First-principles data

crystal & symmetry & case & method & average volume per atom [Å³ per atom] \\
\hline
monoclinic CdTi2C (cadmium titanium carbide) & Cm & - & DFT-PBEsol & 15 \\
monoclinic RbCdIrBr4Cl2 & C2 & - & optB88-vdW & 33 \\
NiIn2 & P4/mmm & - & DFT-PBEsol & 19 \\
rhombohedral Pb3SnSTe3 & R3m & uniaxially strained by -2% along [0001] & DFT-PBEsol & 31 \\
tetragonal TaNiCu2 intermetallic & P4/mmm & - & HISS & 13 \\
TiMoC & P31m & - & DFT-PBEsol & 12 \\
Ga2B2N2SbAs & Cm & - & r2SCAN+SOC & 14 \\
tetragonal TiAgZnIn intermetallic & P4mm & - & HISS & 17 \\
tetragonal CaAuZn2Pb intermetallic & I4mm & - & DFT-PBEsol & 22 \\
tetragonal ordered Ba0.5Ca0.5Eu2 & P4/mmm & - & SevenNet-0 (machine-learned potential) & 47 \\
MgCdGe2As4 & I-4 & at 2 GPa & hybrid DFT (HSE06) & 24 \\
orthorhombic SrMgPdSn2 intermetallic & F222 & - & DFT (r2SCAN) & 25 \\